rocksalt LiI, biaxially strained by -2% in the (001) plane
functional: DFT (PBEsol)
static permittivity: 13
experiment: unstrained LiI (Fm-3m): static permittivity 16.85

ZrGeO4 [No. 65]
functional: DFT (PBEsol)
static permittivity: 24

ordered Al0.75In0.25Sb [No. 215]
functional: DFT (PBE)
remark: doubtful
static permittivity: 15

Li4NH [No. 88]
functional: DFT (PBEsol)
static permittivity: 12